{"compound": "Cs2FeCrS4", "space_group": "Fddd", "method": "r2SCAN+rVV10 shifted to the HSE06 gap", "n(0)": 2.20, "ε_inf": 4.82, "n at 589 nm": 2.44, "long-wavelength Δn": 0.412, "birefringence Δn at 589 nm": 0.576, "threshold energy for direct absorption of 1 per micrometer [eV]": 2.04}
{"compound": "BiAmV₂O₈", "space_group": "I-4m2, #119", "method": "r2SCAN shifted to the HSE06 gap", "n(0)": 2.08, "ε_inf": 4.31, "n at 589 nm": 2.12, "long-wavelength Δn": 0.177, "birefringence Δn at 589 nm": 0.192, "constringence": 31}
{"compound": "NaSmTiO4", "space_group": "P4/nmm", "method": "r2SCAN shifted to the HSE06 gap", "n(0)": 1.99, "ε_inf": 3.96, "n at 589 nm": 2.03, "long-wavelength Δn": 0.066, "birefringence Δn at 589 nm": 0.065, "constringence": 33}
{"compound": "Cs₂NaTbBr₆", "space_group": "Fm-3m, #225", "method": "r2SCAN+rVV10 shifted to the HSE06 gap", "remark": "4f levels left out", "n(0)": 1.76, "ε_inf": 3.09, "n at 589 nm": 1.79, "constringence": 33, "threshold energy for direct absorption of 1 per micrometer [eV]": 5.66, "calculated onset energy in excess of the band gap Eg [eV]": 0.17}
{"compound": "RbLa₂Br₇", "space_group": "Cmmm, #65", "method": "r2SCAN+rVV10 shifted to the HSE06 gap", "n(0)": 1.79, "ε_inf": 3.20, "n at 589 nm": 1.83, "long-wavelength Δn": 0.042, "birefringence Δn at 589 nm": 0.048, "constringence": 26}
{"compound": "K₃PO₃Se", "space_group": "P2₁/m, #11", "method": "r2SCAN shifted to the HSE06 gap", "n(0)": 1.71, "ε_inf": 2.92, "n at 589 nm": 1.74, "long-wavelength Δn": 0.113, "birefringence Δn at 589 nm": 0.128, "constringence": 32}
{"compound": "AlTi4Te8", "space_group": "F-43m", "method": "r2SCAN+rVV10 shifted to the HSE06 gap", "n(0)": 4.26, "ε_inf": 18.1, "n at 589 nm": 3.39, "threshold energy for direct absorption of 1 per micrometer [eV]": 0.59, "calculated onset energy in excess of the band gap Eg [eV]": 0.03, "threshold energy for direct absorption of 10 per micrometer [eV]": 0.80}
{"compound": "RbPbBiBr6", "space_group": "P-31c", "method": "r2SCAN shifted to the HSE06 gap+SOC", "n(0)": 2.06, "ε_inf": 4.25, "n at 589 nm": 2.21, "long-wavelength Δn": 0.025, "birefringence Δn at 589 nm": 0.038, "constringence": 8.6}
{"compound": "NaBaCrF₆", "space_group": "P312, #149", "method": "r2SCAN+U shifted to the HSE06 gap", "n(0)": 1.45, "ε_inf": 2.09, "n at 589 nm": 1.45, "long-wavelength Δn": 0.002, "birefringence Δn at 589 nm": 0.002, "constringence": 78}
{"compound": "KTlSn₂Br₆", "space_group": "R3, #146", "method": "r2SCAN+rVV10 shifted to the HSE06 gap", "n(0)": 2.14, "ε_inf": 4.58, "n at 589 nm": 2.28, "long-wavelength Δn": 0.079, "birefringence Δn at 589 nm": 0.099, "constringence": 9.8}
{"compound": "C₁₅H₁₀N₂OS", "space_group": "P-1, #2", "method": "r2SCAN+rVV10 shifted to the HSE06 gap", "n(0)": 1.89, "ε_inf": 3.58, "n at 589 nm": 2.00, "long-wavelength Δn": 0.481, "birefringence Δn at 589 nm": 0.611, "constringence": 8.9}
{"compound": "(H₃O)CF₃SO₃", "space_group": "P2₁/c, #14", "method": "r2SCAN+rVV10 shifted to the HSE06 gap", "n(0)": 1.49, "ε_inf": 2.22, "n at 589 nm": 1.50, "long-wavelength Δn": 0.056, "birefringence Δn at 589 nm": 0.057, "constringence": 86}
{"compound": "rubidium lead bromide", "space_group": "Pnma, #62", "method": "r2SCAN shifted to the HSE06 gap+SOC", "n(0)": 2.05, "ε_inf": 4.19, "n at 589 nm": 2.15, "long-wavelength Δn": 0.079, "birefringence Δn at 589 nm": 0.096, "constringence": 12}
{"compound": "CaZrV2O8", "space_group": "I-4m2", "method": "r2SCAN shifted to the HSE06 gap", "n(0)": 2.11, "ε_inf": 4.46, "n at 589 nm": 2.17, "long-wavelength Δn": 0.187, "birefringence Δn at 589 nm": 0.203, "constringence": 24}
{"compound": "NdPaN₂Se", "space_group": "I4mm, #107", "method": "r2SCAN shifted to the HSE06 gap", "n(0)": 2.86, "ε_inf": 8.18, "n at 589 nm": 3.14, "long-wavelength Δn": 0.221, "birefringence Δn at 589 nm": 0.290, "threshold energy for direct absorption of 1 per micrometer [eV]": 2.63}
{"compound": "Sr₃Cr₂TiO₉", "space_group": "C2, #5", "method": "r2SCAN+U shifted to the HSE06 gap", "n(0)": 2.43, "ε_inf": 5.90, "n at 589 nm": 2.75, "long-wavelength Δn": 0.295, "birefringence Δn at 589 nm": 0.671, "threshold energy for direct absorption of 1 per micrometer [eV]": 2.53}
{"compound": "BaMn₂AsP", "space_group": "I4mm, #107", "method": "r2SCAN shifted to the HSE06 gap", "n(0)": 3.31, "ε_inf": 10.9, "n at 589 nm": 3.75, "long-wavelength Δn": 0.110, "birefringence Δn at 589 nm": 0.342, "threshold energy for direct absorption of 1 per micrometer [eV]": 1.21}
{"compound": "HfNiGe", "space_group": "F-43m, #216", "method": "r2SCAN shifted to the HSE06 gap", "n(0)": 4.15, "ε_inf": 17.2, "n at 589 nm": 5.49, "threshold energy for direct absorption of 1 per micrometer [eV]": 1.70, "calculated onset energy in excess of the band gap Eg [eV]": 0.99, "threshold energy for direct absorption of 10 per micrometer [eV]": 1.85}
{"compound": "LiMoO₂(PO₄)", "space_group": "Pbcn, #60", "method": "r2SCAN shifted to the HSE06 gap", "n(0)": 1.83, "ε_inf": 3.36, "n at 589 nm": 1.88, "long-wavelength Δn": 0.126, "birefringence Δn at 589 nm": 0.133, "constringence": 25}
{"compound": "AgIBr₂", "space_group": "C2/m, #12", "method": "r2SCAN+rVV10 shifted to the HSE06 gap", "n(0)": 2.59, "ε_inf": 6.70, "n at 589 nm": 3.17, "long-wavelength Δn": 1.460, "birefringence Δn at 589 nm": 2.573, "threshold energy for direct absorption of 1 per micrometer [eV]": 1.75}
{"compound": "K₂LiOCl", "space_group": "P4/mmm, #123", "method": "r2SCAN shifted to the HSE06 gap", "n(0)": 1.61, "ε_inf": 2.59, "n at 589 nm": 1.63, "long-wavelength Δn": 0.031, "birefringence Δn at 589 nm": 0.035, "constringence": 31}
{"compound": "ThTaN₃", "space_group": "Pm-3m, #221", "method": "r2SCAN shifted to the HSE06 gap", "n(0)": 3.67, "ε_inf": 13.5, "n at 589 nm": 3.21, "threshold energy for direct absorption of 1 per micrometer [eV]": 0.91, "calculated onset energy in excess of the band gap Eg [eV]": 0.01, "threshold energy for direct absorption of 10 per micrometer [eV]": 1.35}
{"compound": "K₃GaO₃", "space_group": "C2/m, #12", "method": "r2SCAN shifted to the HSE06 gap", "n(0)": 1.66, "ε_inf": 2.74, "n at 589 nm": 1.68, "long-wavelength Δn": 0.040, "birefringence Δn at 589 nm": 0.043, "constringence": 35}
{"compound": "Ba₂InMoO₆", "space_group": "R-3m, #166", "method": "r2SCAN+U shifted to the HSE06 gap", "n(0)": 2.19, "ε_inf": 4.79, "n at 589 nm": 2.13, "long-wavelength Δn": 0.064, "birefringence Δn at 589 nm": 0.224, "threshold energy for direct absorption of 1 per micrometer [eV]": 1.60}
{"compound": "C17H18OS2", "space_group": "Iba2", "method": "r2SCAN+rVV10 shifted to the HSE06 gap", "n(0)": 1.76, "ε_inf": 3.08, "n at 589 nm": 1.79, "long-wavelength Δn": 0.089, "birefringence Δn at 589 nm": 0.098, "constringence": 28}
{"compound": "Cs3KCu2Cl6", "space_group": "P-3m1", "method": "r2SCAN+rVV10 shifted to the HSE06 gap", "n(0)": 1.56, "ε_inf": 2.42, "n at 589 nm": 1.58, "long-wavelength Δn": 0.029, "birefringence Δn at 589 nm": 0.031, "constringence": 39}
{"compound": "K₃Ho₃ZrSe₈", "space_group": "R-3m, #166", "method": "r2SCAN+rVV10 shifted to the HSE06 gap", "n(0)": 2.37, "ε_inf": 5.63, "n at 589 nm": 2.62, "long-wavelength Δn": 0.203, "birefringence Δn at 589 nm": 0.346, "threshold energy for direct absorption of 1 per micrometer [eV]": 2.34}
{"compound": "GdAcV₂O₈", "space_group": "I-4m2, #119", "method": "r2SCAN shifted to the HSE06 gap", "n(0)": 2.00, "ε_inf": 4.02, "n at 589 nm": 2.05, "long-wavelength Δn": 0.158, "birefringence Δn at 589 nm": 0.172, "constringence": 28}
{"compound": "Ba2AuAs", "space_group": "Fm-3m", "method": "r2SCAN+rVV10 shifted to the HSE06 gap", "n(0)": 3.93, "ε_inf": 15.4, "n at 589 nm": 3.14, "threshold energy for direct absorption of 1 per micrometer [eV]": 1.23, "calculated onset energy in excess of the band gap Eg [eV]": 0.31, "threshold energy for direct absorption of 10 per micrometer [eV]": 1.29}
{"compound": "C4H11NO3S", "space_group": "P21/c", "method": "r2SCAN+rVV10 shifted to the HSE06 gap", "n(0)": 1.58, "ε_inf": 2.49, "n at 589 nm": 1.59, "long-wavelength Δn": 0.013, "birefringence Δn at 589 nm": 0.013, "constringence": 76}
{"compound": "Sr15Pd5O24", "space_group": "R32", "method": "r2SCAN shifted to the HSE06 gap", "n(0)": 2.13, "ε_inf": 4.56, "n at 589 nm": 2.23, "long-wavelength Δn": 0.076, "birefringence Δn at 589 nm": 0.100, "constringence": 14}
{"compound": "Ba₂PdIrO₆", "space_group": "I4/m, #87", "method": "r2SCAN shifted to the HSE06 gap", "n(0)": 3.21, "ε_inf": 10.3, "n at 589 nm": 4.26, "long-wavelength Δn": 0.986, "birefringence Δn at 589 nm": 2.536, "threshold energy for direct absorption of 1 per micrometer [eV]": 1.54}